When an O vacancy near the Al2O3/As-terminated In0.5Ga0.5As(001) interface (depth 5.2 Å into a-Al2O3 above interface 1, the upper In0.5Ga0.5As(001) face with As termination) is calculated with r2SCAN meta-GGA (remark: one site in one model; one charge is only metastable; the glass itself may hold the carrier; the same calculation in HSE06 missed its lab check), the thermodynamic charge transition level ε(+1/0) referenced to the In0.5Ga0.5As valence band maximum is 0.63 eV.